DFT results

Within DFT-PBE, a two-dimensional crystal of Nb1 Te4 V1 is found to have a N(E) within ~0.2 eV of E$_F$ of 0.510 states/eV per atom, a spin polarisation in the vicinity of the Fermi level of -0.60 % and a highest spin moment of any atom of 1.050 μB.